## BiNS2Cl6 in Immm
r²SCAN+D3(BJ) results
m_h* (harmonic average over directions): 1.330 mₑ

## Mg3Sb2O8 in Cmce
mBJ results
m_e*: 0.48 mₑ

## HgLi2SiSTe3 in Cm
DFT (PBEsol) results
bulk elastic modulus: 31 GPa

## VTa2TiS8 in P2/m
HSE06+D3(BJ) results
volume per atom: 18.0 Å3/atom

## Zr5Si2C3 in R-3m, using the Zr5Ga2C3 cell parameters
DFT (PBEsol) results
bulk elastic modulus: 139 GPa

## Mo3NbSe7Te in P3m1
r²SCAN+rVV10 results
computed E_g: 0.00 eV

## MoWNbTa in F-43m, +2.25% axial strain in the [001] direction
DFT (PBEsol) results
volume per atom: 16.5 Å3/atom

## Ti3Ba4Se10 in I4/mmm
SevenNet-l3i5 (machine-learned potential) results
volume per atom: 27.7 Å3/atom